First-principles data

| Crystal | Symmetry | System | Method | Remark | Energy relative to the unstrained cell [meV/atom] | Mean in-plane stress, positive in tension [GPa] |
|---|---|---|---|---|---|---|
| BiScBa2O6 | R-3 | (0001) in-plane biaxial strain of +1% | HSE06 | doubtful | 2.574 | 2.777 |